## P-4m2 InGaP2(100) [zincblende (110)]/P-4m2 AlInP2(100) [zincblende (110)]
r2SCAN+rVV10 with HSE06 band edges results
band offset VBM(InGaP2) − VBM(AlInP2): 0.292 eV
band offset CBM(InGaP2) − CBM(AlInP2): -0.115 eV

## F-43m ZnTe(110)/P4/nmm PbBrF(001)
r2SCAN+rVV10 with HSE06 band edges results
band offset VBM(ZnTe) − VBM(PbBrF): 2.17 eV
band offset CBM(ZnTe) − CBM(PbBrF): 0.940 eV

## Fm-3m Li2Te(110)/I4/mmm Ca4Bi2O(001)
r2SCAN+rVV10 with HSE06 band edges results
band offset VBM(Li2Te) − VBM(Ca4Bi2O): -2.08 eV
band offset CBM(Li2Te) − CBM(Ca4Bi2O): -0.0863 eV

## Cmcm CaSO4(001)/I41/amd YPO4(100), fit 2
r2SCAN+rVV10 with HSE06 band edges results
band offset VBM(CaSO4) − VBM(YPO4): 0.289 eV
band offset CBM(CaSO4) − CBM(YPO4): 0.635 eV